Simulation summary

## Cs2FeO2F in C2221
PBE results
largest atomic moment: 3.18 μB
magnetisation: 0.00 T
lead of parallel spins over the best other order: -593 meV per magnetic atom

## Th3PaO8 in R-3m
HSE06 results
largest atomic moment: 0.79 μB
magnetisation: 0.00 T
lead of parallel spins over the best other order: -28 meV per magnetic atom

## UPtAsH in P3m1
r²SCAN results
largest atomic moment: 2.23 μB
magnetisation: 0.00 T
size of the spin polarisation at Fermi level: 0.0 %
lead of parallel spins over the best other order: -5.4 meV per magnetic atom

## Li5Co3O8 in R-3m
r²SCAN results
remark: the magnetic order is undecided
largest atomic moment: 0.47 μB
magnetisation: 0.19 T
size of the spin polarisation at Fermi level: 100 %
lead of parallel spins over the best other order: 1 meV per magnetic atom